Calculated properties

When CaMn2HfO6 (space group R3) is calculated with r2SCAN + spin-orbit coupling, the orbital moments (spins along c, Hf) is -0.004 μB and the orbital moments (spins along a, Hf) is -0.002 μB.